Simulation summary

With r2SCAN+rVV10 on rev-vdW-DF2 geometries, we obtain for an ordered monolayer of the thiol C12H23F3S (R-SH → RS* + H*, R = 12,12,12-trifluorododecyl, H* on a surface anion) on bare monoclinic HfO2(001) (remark: this kind of calculation missed its lab check; at one density or more, includes a rearrangement of the surface) a molecular surface concentration (2.53 or 3.79, whichever has the lower energy per molecule) of 2.53 molecules/nm².

With BEEF-vdW on rev-vdW-DF2 geometries, we obtain for an ordered monolayer of the carboxylic acid C13H26O2 (R-COOH → RCOO* + ½ H2, R = dodecyl) on Cu(111) (clean surface) (remark: this kind of calculation missed its lab check) a grafting density σ with minimum energy per molecule (σ = 3.64, 4.55 or 5.21) of 3.64 molecules/nm².